Calculated properties

Compound  Symmetry  Case  Functional  Result
Hf3TiIn  Cmcm  Ta_Hf (site 2 of 3), 8.33% Ta  GGA-PBEsol  electronic density of states near the Fermi level (within about 0.4 eV) 0.991 states/eV per atom
Li2UBr6  C2/m  -  N12  highest spin moment of any atom 2.133 μ_B
Ti4Mo  P21/m  (001) slab, 8.0 Å film  r²SCAN  electronic density of states near the Fermi level (within about 0.2 eV) 1.654 states/eV per atom
kesterite Cu2ZnSnS4  -  Bi_Cu (site 1 of 2), 1 in 10  MACE-MPA-0 (machine-learned potential)  substitution energy 1.8 eV
CsTl2NbTe4  I-42m  -  HSE  computed VBM–CBM gap 2.3 eV
Sc4Ni4Ga3Si  P2/m  -  PET-OMat-S (machine-learned potential)  Voigt–Reuss–Hill shear modulus 64.05 GPa; Young's modulus (Voigt–Reuss–Hill average) 161.4 GPa; maximum phonon frequency at Γ (simulation cell) 359.3 1/cm; formation energy referenced to the Imma phases of ScNiGa and ScNiSi 0.961 meV/atom; ν_VRH 0.260; polycrystalline P-wave velocity 5.748 km s⁻¹
YScAlInN4  Cm  -  GGA-PBEsol  directional harmonic mean hole mass ⟨1/mh*⟩⁻¹ 0.444 m_0; Voigt–Reuss–Hill shear modulus 119.0 GPa; Young's modulus (Voigt–Reuss–Hill average) 295.7 GPa; maximum phonon frequency at Γ (simulation cell) 629.5 1/cm; formation energy referenced to the C2/m phases of YSc2InN4 and YAl2InN4 35.12 meV/atom; ν_VRH 0.242
Ti2TaGe2  P4/mbm  -  GGA-PBEsol  electronic density of states near the Fermi level (within about 0.4 eV) 0.489 states/eV per atom